Calculated properties

rutile GeO2 in P42/mnm, Co on Ge's site, charge 0, spin 1/2, about D2h symmetry, nucleus: Ge with 6 O at 1.87 to 1.92 Å, 3.42 Å from the atom with the most spin, mean of 4 alike by HSE06 → ⁷³Ge quadrupolar coupling constant 18.1 MHz, asymmetry of the EFG tensor 0.78, net unpaired spin inside the atomic Voronoi polyhedron 0.000 electrons